Simulation summary

We ran DFT (LDA) on C54 titanium disilicide (No. 70) (pressure: 6 GPa) and found that its density of states within about 0.2 eV of the Fermi level is 0.350 states/eV per atom.
When SrCaCo2O4 (I4/mmm) (-0.75% biaxial strain in the (110) plane) is calculated with DFT-PBE, the density of states within about 0.2 eV of the Fermi level is 0.688 states/eV per atom, the spin polarisation near the Fermi level is -74.64 %, the largest spin moment on one atom is 1.756 μB, the energy relative to the unstrained cell is 0.866 meV/atom and the mean in-plane stress, positive in tension is -1.319 GPa.
When Pd3Li (Pm-3m) (on the lattice of Pd3Sn) is calculated with DFT-PBEsol, the density of states within about 0.2 eV of the Fermi level is 1.089 states/eV per atom and the mean Fermi velocity is 2.842 10⁵ m/s.
When TiNi3Si3Ge (Pm) (on the lattice of TiPt3Si3Ge) is calculated with DFT-PBEsol, the density of states within about 0.2 eV of the Fermi level is 0.711 states/eV per atom.
We ran DFT-r2SCAN on CrVO3 (R3c) and found that its density of states within about 0.2 eV of the Fermi level is 0.176 states/eV per atom, its spin polarisation near the Fermi level is -100 % and its largest spin moment on one atom is 2.311 μB.
We ran DFT-PBEsol on ordered Hf0.5Zr0.5Mo2 (No. 216) (pressure: 15 GPa) and found that its density of states within about 0.2 eV of the Fermi level is 0.525 states/eV per atom.
When TaScB4 (No. 47) (biaxially strained by -0.5% in the (001) plane) is calculated with DFT-PBEsol, the density of states within about 0.2 eV of the Fermi level is 0.114 states/eV per atom.
When Ru2SrBaO6 (No. 38) (+2.4% biaxial strain in (001), no Poisson relaxation) is calculated with DFT-PBEsol, the density of states within about 0.2 eV of the Fermi level is 0.646 states/eV per atom, the energy relative to the unstrained cell is 17.70 meV/atom and the mean in-plane stress, positive in tension is 9.472 GPa.
When Zr2Nb3N5 (R-3m) is calculated with revPBE (remark: doubtful), the density of states within about 0.2 eV of the Fermi level is 0.466 states/eV per atom.
We ran optB86b-vdW on In2Ni3Sb2 (No. 8) and found that its density of states within about 0.2 eV of the Fermi level is 0.462 states/eV per atom.
We ran revPBE on AuTlTe2 (I-4m2) (-2.25% biaxial strain in the (001) plane) (remark: doubtful: the average over energy may be far from the value at the Fermi level itself, and can even change the other way) and found that its density of states within about 0.2 eV of the Fermi level is 0.479 states/eV per atom.
When V2Ti (No. 227) ([111] axis strained uniaxially by -0.75%) is calculated with DFT-PBEsol, the density of states within about 0.2 eV of the Fermi level is 2.577 states/eV per atom, the energy relative to the unstrained cell is -0.071 meV/atom and the uniaxial stress, positive in tension is 0.155 GPa.